DFT results

AgCu4Ni (space group Cm) by MACE-MPA-0 (machine-learned potential) (remark: without LO-TO splitting) => ω_max(Γ) 226 cm^-1
LiTi2O4 (space group I41/amd) by DFT-PBEsol => unit-cell edge length a 5.908 Å, c 8.355 Å
ordered Cd0.5Hg0.5S0.5Te0.5 (space group R3m), (11-20) facet, film thickness 8.9 Å by DFT-PBEsol => VBM depth below vacuum 5.46 eV
Bi2SeTe2, 2D form by DFT-PBE => VBM depth below vacuum 5.47 eV
YB6 (space group Pm-3m), neutral Y vacancy, 28-atom cell by DFT-PBEsol => mean outward NN displacement Δr around the defect -0.009 Å, maximum host-atom displacement Δr_max 0.011 Å
Ti2Pt2GeSi (space group R3m) by DFT-r2SCAN => harmonic average of the effective mass of holes over crystal directions 0.654 m0
alpha-Ga4GeO8 (space group C2/m), Al incorporated on the Ga sublattice (6-fold site), 1 out of 8 by DFT (LDA) (remark: doubtful: it includes the strain energy of another functional's geometry) => energy of substitution -3.12 eV
VSeTe (space group P-3m1), sheet, 3 layers by PBE+D3(BJ) => largest single-site spin moment (m_max) 0.897 μB